DFT results

We ran GGA-PBEsol on an ultrathin sheet of tin disulfide (biaxially strained in plane by +1.2%) and found that its calculated band gap is 1.6 eV.
We ran optB86b-vdW on Zr3ZnP (space group #63) and found that its density of states within about 0.2 eV of the Fermi level is 0.759 states/eV per atom.